Calculated properties

Within DFT-PBEsol, B2 CoTi (Pm-3m) is found to have a total magnetic moment per atom of 0.43 μB/atom.

Within DFT-PBEsol, neutral S on the N site (SN) in Na4MnN2S (P4/mmm) (32-site supercell) is found to have a density of states within about 0.4 eV of the Fermi energy of 0.283 states/eV per atom.

Within DFT (r2SCAN), the neutral H interstitial (H_{i}) in TaNbP2 (Cm) (24-site supercell) is found to have a calculated energy gap between occupied and unoccupied states of 0.000 eV.

The (110) face of CaAu2Cd (Fm-3m) (4.9 Å slab) was studied in DFT-PBEsol, where its surface formation energy equals 0.68 J/m2.